First-principles data

Formula	Symmetry	System	Functional	Result
ZrC	Fm-3m	V_C–B complex, B adjacent to 6 Zr	r2SCAN	net Bader charge of boron -1.70 e; V<sub>Bader</sub>(B) 15.2 Å^3
Mo	Im-3m	B<sub>i</sub>, supercell size: 108 sites	r2SCAN	net Bader charge of boron -1.00 e; minimum B-Mo distance 1.99 angstrom; number of atoms in the first coordination shell around B 6; Ω<sub>rel</sub> 10 Å^3; minimum eigenvalue of the force-dipole tensor 11.3 eV; intermediate principal component of the force-dipole tensor 11.3 eV